Computed values

HISS gives a neutral Fe-on-V antisite in Ti2V3Fe (space group R-3m) (24-atom cell) a density of states within about 0.4 eV of the Fermi energy of 0.488 states/eV per atom.
HSE06+D3(BJ) predicts that iodine on the tellurium site (I$_\text{Te}$) (site 5 of 5) in monoclinic Bi$_{2}$Sb$_{2}$STe$_{5}$ (space group Cm, no. 8) (1/15 substitution) (remark: doubtful: it includes the strain energy of another functional's geometry) has a substitutional energy of 0.13 eV.
rVV10 predicts that a (11-20) slab of hexagonal InSn (space group P-6m2, no. 187) (slab thickness = 4.9 Å) (remark: doubtful) has a density of states within about 0.2 eV of the Fermi energy of 0.654 states/eV per atom.
SevenNet-l3i5 (machine-learned potential) gives a neutral silver interstitial (Ag$_\text{i}$) in monoclinic Mg$_{2}$AgInS$_{4}$ (space group Cm, no. 8) (32-atom supercell, referenced to the pure elements) a formation energy of 1.16 eV.